| Formula | Case | Functional | Remark | Theoretical centroid of the majority-spin Mo d-derived in-gap level, measured from the valence band maximum [eV] | Theoretical low-energy edge of the majority-spin molybdenum d level in the forbidden gap, referenced to the valence band top [eV] | Theoretical E_top(Mo d, majority spin, in gap) − E_VBM [eV] | Filling of the majority-spin Mo d level in the gap [%] | Molybdenum share of the majority-spin Mo d band in the band gap [%] |
|---|---|---|---|---|---|---|---|---|
| Mo-substituted α-Ga2O3 (R-3c) ([Mo] = 1.3×10²¹ cm⁻³, 3.12% of Ga sites) | neutral dopants on a regular lattice, r2SCAN cell of the dopant-free crystal, SOC off | HSE06 on r²SCAN geometries | not checked against measurements | 2.76 | 2.70 | 2.84 | 100 | 78 |